| Compound | Symmetry | System | Method | Remark | Result |
|---|---|---|---|---|---|
| cubic La2O3 | - | S substitutional on O | DD-RSH-CAM | - | zero phonon line (hole capture at charge -1) 5.43 eV; relaxation energy (hole capture at charge -1) 0.91 eV; mean phonon energy (hole capture at charge -1) 48 meV; lower bound on the Huang Rhys factor (hole capture at charge -1) 18.9; classical barrier to nonradiative capture (hole capture at charge -1) 5.63 eV; emission peak if radiative (hole capture at charge -1) 4.52 eV |
| GaAlSb2 | P-4m2 | Zr substitutional on Al, ordered alloy | r2SCAN+rVV10 with HSE06 band edges | this method missed its lab check on levels | zero phonon line (hole capture at charge 0) 0.66 eV; relaxation energy (hole capture at charge 0) 0.06 eV; emission width at 300 K (hole capture at charge 0) 0.13 eV |
| zircon (ZrSiO4) | - | Ce substitutional on Zr | DD-RSH-CAM | not checked against measurements | zero phonon line (hole capture at charge -1) 4.65 eV; relaxation energy (hole capture at charge -1) 1.15 eV; mean phonon energy (hole capture at charge -1) 88 meV; lower bound on the Huang Rhys factor (hole capture at charge -1) 13.1; classical barrier to nonradiative capture (hole capture at charge -1) 2.68 eV; emission peak if radiative (hole capture at charge -1) 3.50 eV |
| InAl3P4 | P-43m | Na substitutional on Al, ordered alloy | r2SCAN with HSE06 band edges + a polaron self-interaction correction | a charge may not be stable | zero phonon line (electron capture at charge -1) 1.22 eV; relaxation energy (electron capture at charge -1) 0.27 eV; mean phonon energy (electron capture at charge -1) 34 meV; lower bound on the Huang Rhys factor (electron capture at charge -1) 8.0; classical barrier to nonradiative capture (electron capture at charge -1) 0.83 eV; emission width at 300 K (electron capture at charge -1) 0.30 eV |
| luzonite-type Ga3AlAs4 | - | W substitutional on Al, ordered alloy | DD-RSH-CAM | - | zero phonon line (hole capture at charge 0) 1.09 eV; relaxation energy (hole capture at charge 0) 0.07 eV; emission peak if radiative (hole capture at charge 0) 1.03 eV; emission width at 300 K (hole capture at charge 0) 0.14 eV |
| MgZn3Se4 | P-43m | Fe on Mg's site, an ordered alloy | DD-RSH-CAM | this method missed its lab check on levels | zero phonon line (electron capture at charge +1) 2.55 eV; relaxation energy (electron capture at charge +1) 0.31 eV; mean phonon energy (electron capture at charge +1) 26 meV; lower bound on the Huang Rhys factor (electron capture at charge +1) 12.1; classical barrier to nonradiative capture (electron capture at charge +1) 4.03 eV; emission peak if radiative (electron capture at charge +1) 2.24 eV |
| CdTe | - | Cr substitutional on Cd | DD-RSH-CAM | may be too deep; this method missed its lab check on levels | zero phonon line (hole capture at charge -1) 1.77 eV; relaxation energy (hole capture at charge -1) 0.16 eV; mean phonon energy (hole capture at charge -1) 17 meV; lower bound on the Huang Rhys factor (hole capture at charge -1) 9.3; classical barrier to nonradiative capture (hole capture at charge -1) 4.06 eV; emission peak if radiative (hole capture at charge -1) 1.61 eV |
| zinc-blende AlP | F-43m | interstitial Pd | HSE06 | a lower state may be missing; this method missed its lab check on levels | zero phonon line (electron capture at charge +1) 2.11 eV; relaxation energy (electron capture at charge +1) 0.21 eV; mean phonon energy (electron capture at charge +1) 43 meV; lower bound on the Huang Rhys factor (electron capture at charge +1) 4.7; classical barrier to nonradiative capture (electron capture at charge +1) 4.41 eV; emission peak if radiative (electron capture at charge +1) 1.90 eV |
| 4H-SiC | - | As in an interstitial position | r2SCAN with HSE06 band edges | a lower state may be missing; the guest may have taken a host atom's site | zero phonon line (electron capture at charge +2) 1.98 eV; relaxation energy (electron capture at charge +2) 0.40 eV; mean phonon energy (electron capture at charge +2) 118 meV; lower bound on the Huang Rhys factor (electron capture at charge +2) 3.3; classical barrier to nonradiative capture (electron capture at charge +2) 1.59 eV; emission width at 300 K (electron capture at charge +2) 0.51 eV |
| MgZn7Se8 | F-43m | P in an interstitial position, ordered alloy | DD-RSH-CAM | a lower state may be missing; a charge may not be stable; this method missed its lab check on levels | zero phonon line (hole capture at charge 0) 1.79 eV; relaxation energy (hole capture at charge 0) 1.19 eV; emission peak if radiative (hole capture at charge 0) 0.60 eV; emission width at 300 K (hole capture at charge 0) 0.59 eV |
| zinc blende ZnS | F-43m | Ag in an interstitial position | r2SCAN with HSE06 band edges | a lower state may be missing | zero phonon line (hole capture at charge -1) 3.06 eV; relaxation energy (hole capture at charge -1) 0.52 eV; mean phonon energy (hole capture at charge -1) 31 meV; lower bound on the Huang Rhys factor (hole capture at charge -1) 16.7; classical barrier to nonradiative capture (hole capture at charge -1) 3.06 eV; emission width at 300 K (hole capture at charge -1) 0.41 eV |
| 2H-MoTe2 | P63/mmc | interstitial H | r2SCAN+rVV10 with HSE06 band edges | - | zero phonon line (hole capture at charge 0) 0.99 eV; relaxation energy (hole capture at charge 0) 0.31 eV; mean phonon energy (hole capture at charge 0) 20 meV; lower bound on the Huang Rhys factor (hole capture at charge 0) 15.8; classical barrier to nonradiative capture (hole capture at charge 0) 0.37 eV; emission width at 300 K (hole capture at charge 0) 0.30 eV |
| Al8SbAs7 | F-43m | interstitial Zn, an ordered alloy | HSE06 | a lower state may be missing; a charge may not be stable; this method missed its lab check on levels | zero phonon line (hole capture at charge +1) 0.95 eV; relaxation energy (hole capture at charge +1) 0.55 eV |
| Al4Sb3As | P-43m | N in an interstitial position, ordered alloy | HSE06 | a lower state may be missing; this method missed its lab check on levels | zero phonon line (hole capture at charge -1) 0.90 eV; relaxation energy (hole capture at charge -1) 0.26 eV; mean phonon energy (hole capture at charge -1) 38 meV; classical barrier to nonradiative capture (hole capture at charge -1) 0.40 eV; emission peak if radiative (hole capture at charge -1) 0.64 eV; emission width at 300 K (hole capture at charge -1) 0.29 eV |
| rhombohedral YOF | R-3m | Ag substitutional on Y | DD-RSH-CAM | - | zero phonon line (electron capture at charge -1) 5.00 eV; relaxation energy (electron capture at charge -1) 1.43 eV; mean phonon energy (electron capture at charge -1) 58 meV; lower bound on the Huang Rhys factor (electron capture at charge -1) 24.5; classical barrier to nonradiative capture (electron capture at charge -1) 2.24 eV; emission peak if radiative (electron capture at charge -1) 3.57 eV |
| hafnon (HfSiO4) | - | Au in an interstitial position | r2SCAN with HSE06 band edges | a lower state may be missing; the carriers may be the host's own | zero phonon line (hole capture at charge -1) 4.01 eV; relaxation energy (hole capture at charge -1) 1.66 eV; mean phonon energy (hole capture at charge -1) 48 meV; classical barrier to nonradiative capture (hole capture at charge -1) 0.83 eV; emission width at 300 K (hole capture at charge -1) 0.78 eV |
| MgZnO2 | Pmc2_1 | Pd substitutional on Mg, ordered alloy | DD-RSH-CAM | - | zero phonon line (electron capture at charge +1) 3.11 eV; relaxation energy (electron capture at charge +1) 1.00 eV; mean phonon energy (electron capture at charge +1) 72 meV; lower bound on the Huang Rhys factor (electron capture at charge +1) 13.8; classical barrier to nonradiative capture (electron capture at charge +1) 1.12 eV; emission peak if radiative (electron capture at charge +1) 2.11 eV |
| α-As2Se3 | - | Li substitutional on As, occupying 4e with 3 Se neighbours at an average 2.42 Å | r2SCAN+rVV10 with HSE06 band edges | - | zero phonon line (electron capture at charge -1) 1.03 eV; relaxation energy (electron capture at charge -1) 0.33 eV; mean phonon energy (electron capture at charge -1) 21 meV; lower bound on the Huang Rhys factor (electron capture at charge -1) 16.1; classical barrier to nonradiative capture (electron capture at charge -1) 0.36 eV; emission width at 300 K (electron capture at charge -1) 0.32 eV |
| HfZrO4 | Cmmm | Pd substitutional on Hf | r2SCAN with HSE06 band edges | a charge may not be stable | zero phonon line (electron capture at charge -1) 2.73 eV; relaxation energy (electron capture at charge -1) 1.26 eV; mean phonon energy (electron capture at charge -1) 71 meV; lower bound on the Huang Rhys factor (electron capture at charge -1) 17.6; classical barrier to nonradiative capture (electron capture at charge -1) 0.43 eV; emission width at 300 K (electron capture at charge -1) 0.75 eV |
| InAl3As4 | P-43m | P substitutional on Al, ordered alloy | r2SCAN with HSE06 band edges | - | zero phonon line (hole capture at charge 0) 1.12 eV; relaxation energy (hole capture at charge 0) 0.15 eV; mean phonon energy (hole capture at charge 0) 31 meV; lower bound on the Huang Rhys factor (hole capture at charge 0) 4.8; classical barrier to nonradiative capture (hole capture at charge 0) 1.58 eV; emission width at 300 K (hole capture at charge 0) 0.22 eV |
| Si2CN4 | Aea2 | Ta in an interstitial position | DD-RSH-CAM | a lower state may be missing; a charge may not be stable; this method missed its lab check on levels | zero phonon line (electron capture at charge 0) 3.68 eV; relaxation energy (electron capture at charge 0) 1.38 eV; mean phonon energy (electron capture at charge 0) 79 meV; lower bound on the Huang Rhys factor (electron capture at charge 0) 17.4; classical barrier to nonradiative capture (electron capture at charge 0) 0.95 eV; emission peak if radiative (electron capture at charge 0) 2.29 eV |
| alpha-TeO2 | P41212 | vanadium (V, which isn't a vacancy) on Te's site | DD-RSH-CAM | this method missed its lab check on levels | zero phonon line (electron capture at charge 0) 2.88 eV; relaxation energy (electron capture at charge 0) 1.64 eV; mean phonon energy (electron capture at charge 0) 94 meV; lower bound on the Huang Rhys factor (electron capture at charge 0) 17.4; classical barrier to nonradiative capture (electron capture at charge 0) 0.24 eV; emission peak if radiative (electron capture at charge 0) 1.24 eV |
| cadmoselite (CdSe) | - | Pb substitutional on Cd | r2SCAN+rVV10 with HSE06 band edges | - | zero phonon line (electron capture at charge +1) 0.93 eV; relaxation energy (electron capture at charge +1) 0.28 eV; mean phonon energy (electron capture at charge +1) 20 meV; lower bound on the Huang Rhys factor (electron capture at charge +1) 13.6; classical barrier to nonradiative capture (electron capture at charge +1) 0.39 eV; emission width at 300 K (electron capture at charge +1) 0.29 eV |
| InAlP2 | P-4m2 | Cr substitutional on Al | r2SCAN with HSE06 band edges | this method missed its lab check on levels | zero phonon line (hole capture at charge -1) 1.17 eV; relaxation energy (hole capture at charge -1) 0.19 eV; mean phonon energy (hole capture at charge -1) 34 meV; lower bound on the Huang Rhys factor (hole capture at charge -1) 5.7; classical barrier to nonradiative capture (hole capture at charge -1) 1.27 eV; emission width at 300 K (hole capture at charge -1) 0.25 eV |
| B-Nb2O5 | C2/c | Co in an interstitial position | r2SCAN with HSE06 band edges | a lower state may be missing | zero phonon line (electron capture at charge +4) 2.98 eV; relaxation energy (electron capture at charge +4) 0.73 eV; mean phonon energy (electron capture at charge +4) 66 meV; lower bound on the Huang Rhys factor (electron capture at charge +4) 10.9; classical barrier to nonradiative capture (electron capture at charge +4) 1.75 eV; emission width at 300 K (electron capture at charge +4) 0.56 eV |
| Zn4SeS3 | P-43m | Ru in an interstitial position, ordered alloy | r2SCAN with HSE06 band edges | a lower state may be missing | zero phonon line (electron capture at charge +2) 1.77 eV; relaxation energy (electron capture at charge +2) 0.48 eV; mean phonon energy (electron capture at charge +2) 21 meV; lower bound on the Huang Rhys factor (electron capture at charge +2) 23.0; classical barrier to nonradiative capture (electron capture at charge +2) 0.88 eV; emission width at 300 K (electron capture at charge +2) 0.38 eV |
| tellurobismuthite (Bi2Te3) | - | Ru in an interstitial position | HSE06 | a lower state may be missing; a charge may not be stable; this method missed its lab check on levels | zero phonon line (hole capture at charge +1) 0.60 eV; relaxation energy (hole capture at charge +1) 0.14 eV; mean phonon energy (hole capture at charge +1) 12 meV; lower bound on the Huang Rhys factor (hole capture at charge +1) 11.3; classical barrier to nonradiative capture (hole capture at charge +1) 0.38 eV; emission peak if radiative (hole capture at charge +1) 0.46 eV |
| cuprite Cu2O | - | Rh substitutional on Cu | r2SCAN with HSE06 band edges | - | zero phonon line (electron capture at charge +1) 1.21 eV; relaxation energy (electron capture at charge +1) 0.09 eV; emission width at 300 K (electron capture at charge +1) 0.16 eV |
| Bi3SbTe6 | R-3m | interstitial Cr, an ordered alloy | r2SCAN+rVV10 with HSE06 band edges | a lower state may be missing; a charge may not be stable; this method missed its lab check on levels | zero phonon line (electron capture at charge +2) 0.41 eV; relaxation energy (electron capture at charge +2) 0.06 eV; emission width at 300 K (electron capture at charge +2) 0.13 eV |
| Ga3AlP4 | P-43m | Pt substitutional on Al, ordered alloy | HSE06 | a lower state may be missing; a charge may not be stable | zero phonon line (electron capture at charge 0) 1.38 eV; relaxation energy (electron capture at charge 0) 0.21 eV; mean phonon energy (electron capture at charge 0) 30 meV; lower bound on the Huang Rhys factor (electron capture at charge 0) 7.1; classical barrier to nonradiative capture (electron capture at charge 0) 1.62 eV; emission peak if radiative (electron capture at charge 0) 1.17 eV |
| MgZnSe2 | P-4m2 | Sb on Mg's site, an ordered alloy | DD-RSH-CAM | - | zero phonon line (hole capture at charge 0) 2.50 eV; relaxation energy (hole capture at charge 0) 0.77 eV; mean phonon energy (hole capture at charge 0) 16 meV; lower bound on the Huang Rhys factor (hole capture at charge 0) 47.3; classical barrier to nonradiative capture (hole capture at charge 0) 0.97 eV; emission peak if radiative (hole capture at charge 0) 1.73 eV |
| galena (PbS) | Fm-3m | Cr in an interstitial position | HSE06 | a lower state may be missing; this method missed its lab check on levels | zero phonon line (electron capture at charge +2) 0.42 eV; relaxation energy (electron capture at charge +2) 0.42 eV; mean phonon energy (electron capture at charge +2) 21 meV; lower bound on the Huang Rhys factor (electron capture at charge +2) 20.0; classical barrier to nonradiative capture (electron capture at charge +2) 0.00 eV |